DFT results

At the PBEsol ΔSCF on r²SCAN+rVV10 geometries level, a surface Si atom (bonded to 3 Si, and to Si of the adsorbate; 0.1 Å above the adsorbate-free surface's top heavy atom) beside the adsorbed product of the step Si-H* + SiH(NMe2)3 → Si-SiH(NMe2)2* + HNMe2 on hydrogen-passivated Si(100)-2×1 surface with a single H on every dimer atom (coverage 0.85 per nm²) (remark: its lab check passed, but had no case like this; the product may have lower forms) shows a Si 2p3/2 binding energy (referenced to the vacuum level of the adsorbate-free surface, calibrated to one measured line) of 103.96 eV and a Si 2p3/2 core-level shift with respect to the substrate line of -0.03 eV.
According to PBEsol ΔSCF on r²SCAN+rVV10 geometries, a surface Si atom (bonded to 2 O and C, and to O of the adsorbate; 1.5 Å below the adsorbate-free surface's top heavy atom) beside adsorbed atomic O on amorphous SiO2 with 4.1 Si-CH3 per nm² (coverage 0.69 per nm²) (remark: its lab check passed, but had no case like this; one small patch, and a learned potential made the glass; at best metastable, as a reacted form is lower; a bond of the surface opens) has a Si 2p3/2 binding energy (referenced to the vacuum level of the adsorbate-free surface, calibrated to one measured line) of 107.20 eV and a Si 2p3/2 core-level shift with respect to the substrate line of -0.63 eV.